Calculated properties

amorphous HfO2 with 6.7 OH per nm², reaction HfCl4 → HfCl3* + Cl* at a full inhibitor layer of methanethiol (bound by MeSH + OH* → CH3S* + H2O; 3.3 per nm²), less one molecule per cell,, 1.19 nm² cell; optB88-vdW//r²SCAN+rVV10 (remark: not checked against measurements; one patch of a glass that a learned potential made); saddle-point energy relative to the isolated reactants -0.94 eV; change in transition-state energy on inhibition, inhibited minus uninhibited, most favourable site on each surface 1.06 eV; E(adsorbed products) − E(separated reactants) -1.37 eV